CdS2O3·2H2O in P21/c was studied in r2SCAN+rVV10, where its average Bader charge of Cd equals 1.28 e, its average Bader charge of H equals 0.64 e, its average Bader charge of S equals 1.41 e and its average Bader charge of O equals -1.33 e.

Within r²SCAN, Mg5RuZn6 intermetallic in Cmmm, no. 65 is found to have an average Bader charge of Mg of 1.55 e, an average Bader charge of Ru of -0.99 e and an average Bader charge of Zn of -1.12 e.

the francium magnesium hydride Fr3MgH5 in I4/mcm, no. 140 was studied in r2SCAN+rVV10, where its average Bader charge of Fr equals 0.78 e, its average Bader charge of Mg equals 1.60 e and its average Bader charge of H equals -0.79 e.

Pu2O2(CN2) in P-3m1 was studied in r²SCAN, where its average Bader charge of Pu equals 2.10 e, its average Bader charge of C equals 1.71 e, its average Bader charge of O equals -1.34 e and its average Bader charge of N equals -1.62 e.

Within r²SCAN, the scandium niobium ruthenium boride Sc3Nb3Ru10B4 in Amm2, no. 38 is found to have an average Bader charge of Sc of 1.61 e, an average Bader charge of Nb of 1.24 e, an average Bader charge of Ru of -0.73 e and an average Bader charge of B of -0.31 e.

C8H7N3OS in P2_1/c, no. 14 was studied in r2SCAN+rVV10, where its average Bader charge of C equals 0.52 e, its average Bader charge of H equals 0.09 e, its average Bader charge of O equals -1.22 e, its average Bader charge of N equals -1.28 e and its average Bader charge of S equals 0.30 e.

Within r2SCAN+U, NiSeO2 in P1 is found to have an average Bader charge of Ni of 1.17 e, an average Bader charge of Se of 1.05 e and an average Bader charge of O of -1.11 e.

Within r2SCAN+U, the rubidium calcium plutonium chloride RbCaPuCl6 in P-31c, no. 163 is found to have an average Bader charge of Rb of 0.90 e, an average Bader charge of Ca of 1.60 e, an average Bader charge of Pu of 2.07 e and an average Bader charge of Cl of -0.76 e.